HSE06-D3(BJ)//r²SCAN+rVV10 run on α-quartz SiO2(10-10) with 7.6 vicinal silanols per nm², etch step (*O)2SiF2 + HF(g) + H2O(g) → (*O)SiF3 + *OH + H2O(g) (HF breaking the Si-O back bond, with H2O as the proton's relay; once the site has reacted with 1 HF), 1.31 nm² cell (remark: not checked against measurements; a better way to the gas may need less) finished: desorption energy of the gaseous product = -0.01 eV